Simulation summary

- Lu/Ta co-substituted Pca2₁ HfO$_{2}$ (Lu on 12.5% of cation sites, Ta on 12.5% of cation sites), unstressed, disorder represented by a single Hf$_{24}$Lu$_{4}$Ta$_{4}$O$_{64}$ quasirandom cell: DFT (PBEsol) (remark: not checked against measurements) polycrystalline bulk modulus in the Hill approximation 210 GPa, shear modulus (Voigt–Reuss–Hill average) 108 GPa
- polar orthorhombic (Pca21) Hf0.5Zr0.5O2 with Ga on 6.25% of the cation sites and compensating vacancies on 1.56% of the O sites, stress-free, one quasi-random Hf15Zr15Ga2O63 cell: DFT (PBEsol) (remark: not checked against measurements) polycrystalline bulk modulus in the Hill approximation 200 GPa, shear modulus (Voigt–Reuss–Hill average) 91 GPa
- polar orthorhombic (Pca21) HfO$_{2}$ with Te on 3.12% of the cation sites, unstressed, disorder represented by a single Hf$_{31}$TeO$_{64}$ quasirandom cell: DFT-LDA (remark: not checked against measurements) polycrystalline bulk modulus in the Hill approximation 235 GPa, shear modulus (Voigt–Reuss–Hill average) 118 GPa
- monoclinic (P21/c) HfO$_{2}$ with Y on 12.5% and Si on 6.25% of cation sites and compensating vacancies on 3.12% of O sites, unstressed, disorder represented by a single Hf$_{26}$Y$_{4}$Si$_{2}$O$_{62}$ quasirandom cell: r2SCAN+rVV10 (remark: not checked against measurements) polycrystalline bulk modulus in the Hill approximation 162 GPa, shear modulus (Voigt–Reuss–Hill average) 87 GPa
- O-deficient orthorhombic Pca2_1 Hf$_{0.25}$Zr$_{0.75}$O$_{2}$ with uncompensated vacancies on 4.69% of the O sites, unstressed, disorder represented by a single Zr$_{24}$Hf$_{8}$O$_{61}$ quasirandom cell: r2SCAN meta-GGA (remark: not checked against measurements) polycrystalline bulk modulus in the Hill approximation 197 GPa, shear modulus (Voigt–Reuss–Hill average) 105 GPa
- polar orthorhombic (Pca21) Hf$_{0.5}$Zr$_{0.5}$O$_{2}$ with Ce on 25% of the cation sites, unstressed, disorder represented by a single Hf$_{12}$Zr$_{12}$Ce$_{8}$O$_{64}$ quasirandom cell: DFT (PBEsol) (remark: not checked against measurements) polycrystalline bulk modulus in the Hill approximation 210 GPa, shear modulus (Voigt–Reuss–Hill average) 87 GPa
- polar orthorhombic (Pca21) HfO2 with Pb on 3.12% of the cation sites and compensating vacancies on 1.56% of the O sites, stress-free, one quasi-random Hf31PbO63 cell: r2SCAN meta-GGA (remark: not checked against measurements) polycrystalline bulk modulus in the Hill approximation 206 GPa, shear modulus (Voigt–Reuss–Hill average) 111 GPa
- polar orthorhombic (space group No. 29) HfO$_{2}$ with Sn on 6.25% of cation sites and uncompensated V_O on 3.12% of the O sublattice, unstressed, disorder represented by a single Hf$_{30}$Sn$_{2}$O$_{62}$ quasirandom cell: r2SCAN meta-GGA (remark: not checked against measurements) polycrystalline bulk modulus in the Hill approximation 192 GPa, shear modulus (Voigt–Reuss–Hill average) 104 GPa
- Nb,N-codoped polar orthorhombic Hf$_{0.5}$Zr$_{0.5}$O$_{2}$ (Pca2₁) with Nb on 12.5% of cation sites and N on 6.25% of anion sites, unstressed, disorder represented by a single Hf$_{14}$Zr$_{14}$Nb$_{4}$O$_{60}$N$_{4}$ quasirandom cell: DFT (PBEsol) (remark: not checked against measurements) polycrystalline bulk modulus in the Hill approximation 215 GPa, shear modulus (Voigt–Reuss–Hill average) 108 GPa
- polar orthorhombic (Pca21) HfO2 with Ca on 3.12% of the cation sites and compensating vacancies on 1.56% of the O sites, stress-free, one quasi-random Hf31CaO63 cell: DFT (PBEsol) (remark: not checked against measurements) polycrystalline bulk modulus in the Hill approximation 214 GPa, shear modulus (Voigt–Reuss–Hill average) 106 GPa
- La/Ta co-substituted Pca2₁ Hf$_{0.5}$Zr$_{0.5}$O$_{2}$ (La on 6.25% of cation sites, Ta on 6.25% of cation sites), unstressed, disorder represented by a single Hf$_{14}$Zr$_{14}$La$_{2}$Ta$_{2}$O$_{64}$ quasirandom cell: DFT (PBEsol) (remark: not checked against measurements) polycrystalline bulk modulus in the Hill approximation 204 GPa, shear modulus (Voigt–Reuss–Hill average) 100 GPa
- polar orthorhombic (Pca21) HfO2 with Y on 6.25% of the cation sites and compensating vacancies on 1.56% of the O sites, stress-free, one quasi-random Hf30Y2O63 cell: r2SCAN+rVV10 (remark: not checked against measurements) polycrystalline bulk modulus in the Hill approximation 220 GPa, shear modulus (Voigt–Reuss–Hill average) 111 GPa
- polar orthorhombic (Pca21) HfO$_{2}$ with Dy on 6.25% of the cation sites and compensating vacancies on 1.56% of the O sites, unstressed, disorder represented by a single Hf$_{30}$Dy$_{2}$O$_{63}$ quasirandom cell: HSE06 hybrid DFT (remark: not checked against measurements) polycrystalline bulk modulus in the Hill approximation 211 GPa, shear modulus (Voigt–Reuss–Hill average) 108 GPa
- polar orthorhombic (Pca21) Hf$_{0.5}$Zr$_{0.5}$O$_{2}$ with Si on 3.12% of the cation sites, unstressed, disorder represented by a single Zr$_{16}$Hf$_{15}$SiO$_{64}$ quasirandom cell: r2SCAN meta-GGA (remark: not checked against measurements) polycrystalline bulk modulus in the Hill approximation 209 GPa, shear modulus (Voigt–Reuss–Hill average) 108 GPa
- polar orthorhombic (Pca21) HfO2 with Y on 12.5% of the cation sites, Ce on 6.25% of the cation sites and compensating vacancies on 3.12% of the O sites, stress-free, one quasi-random Hf26Y4Ce2O62 cell: DFT (PBEsol) (remark: not checked against measurements; the polar phase is strongly distorted) polycrystalline bulk modulus in the Hill approximation 208 GPa, shear modulus (Voigt–Reuss–Hill average) 84 GPa
- polar orthorhombic (Pca21) Hf$_{0.5}$Zr$_{0.5}$O$_{2}$ with Ge on 6.25% of the cation sites, unstressed, disorder represented by a single Hf$_{15}$Zr$_{15}$Ge$_{2}$O$_{64}$ quasirandom cell: DFT (PBEsol) (remark: not checked against measurements; uncertain, as one strain is very soft) polycrystalline bulk modulus in the Hill approximation 193 GPa, shear modulus (Voigt–Reuss–Hill average) 95 GPa
- P21/c Hf$_{0.5}$Zr$_{0.5}$O$_{2}$ with 9.38% of the cations replaced by Ga and 9.38% by V, unstressed, disorder represented by a single Hf$_{13}$Zr$_{13}$Ga$_{3}$V$_{3}$O$_{64}$ quasirandom cell: r2SCAN+rVV10 (remark: not checked against measurements) polycrystalline bulk modulus in the Hill approximation 195 GPa, shear modulus (Voigt–Reuss–Hill average) 81 GPa
- polar orthorhombic (space group No. 29) Hf$_{0.5}$Zr$_{0.5}$O$_{2}$ with Ge on 6.25% of cation sites and uncompensated V_O on 3.12% of the O sublattice, unstressed, disorder represented by a single Hf$_{15}$Zr$_{15}$Ge$_{2}$O$_{62}$ quasirandom cell: r2SCAN+rVV10 (remark: not checked against measurements) polycrystalline bulk modulus in the Hill approximation 164 GPa, shear modulus (Voigt–Reuss–Hill average) 99 GPa
- Si:HfO$_{2}$, tetragonal P42/nmc, 6.25% cation-site substitution, dopants ordered into adjacent cation planes in turn perpendicular to the polar-phase b axis, no external stress, supercell composition Hf$_{30}$Si$_{2}$O$_{64}$: r2SCAN+rVV10 (remark: not checked against measurements) polycrystalline bulk modulus in the Hill approximation 211 GPa, shear modulus (Voigt–Reuss–Hill average) 47 GPa
- polar orthorhombic (Pca21) ZrO2 with La on 12.5% of the cation sites, Ge on 6.25% of the cation sites and compensating vacancies on 3.12% of the O sites, stress-free, one quasi-random Zr26La4Ge2O62 cell: r2SCAN+rVV10 (remark: not checked against measurements; the polar phase is strongly distorted; a more distorted form of the stress-free polar phase is lower) polycrystalline bulk modulus in the Hill approximation 166 GPa, shear modulus (Voigt–Reuss–Hill average) 71 GPa
- Pca2_1 HfO$_{2}$:Mo with 12.5% Mo and 6.25% charge-compensating vacancies, both on the cation sublattice, unstressed, disorder represented by a single Hf$_{26}$Mo$_{4}$O$_{64}$ quasirandom cell: DFT (PBEsol) (remark: not checked against measurements; uncertain, as one strain is very soft) polycrystalline bulk modulus in the Hill approximation 142 GPa, shear modulus (Voigt–Reuss–Hill average) 74 GPa
- t-ZrO$_{2}$:Co (P42/nmc) with 6.25% Co on the cation sublattice and 3.12% charge-compensating V_O on the O sublattice, unstressed, disorder represented by a single Zr$_{30}$Co$_{2}$O$_{62}$ quasirandom cell: r2SCAN+rVV10 (remark: not checked against measurements) polycrystalline bulk modulus in the Hill approximation 167 GPa, shear modulus (Voigt–Reuss–Hill average) 60 GPa
- monoclinic ZrO$_{2}$, space group P21/c, doped with potassium (6.25% of cation sites) and containing 4.69% compensating oxygen vacancies, unstressed, disorder represented by a single Zr$_{30}$K$_{2}$O$_{61}$ quasirandom cell: r2SCAN+rVV10 (remark: not checked against measurements) polycrystalline bulk modulus in the Hill approximation 156 GPa, shear modulus (Voigt–Reuss–Hill average) 81 GPa
- Ge/Ti co-substituted Pca2₁ ZrO$_{2}$ (Ge on 3.12% of cation sites, Ti on 3.12% of cation sites), unstressed, disorder represented by a single Zr$_{30}$GeTiO$_{64}$ quasirandom cell: DFT (PBEsol) (remark: not checked against measurements) polycrystalline bulk modulus in the Hill approximation 181 GPa, shear modulus (Voigt–Reuss–Hill average) 94 GPa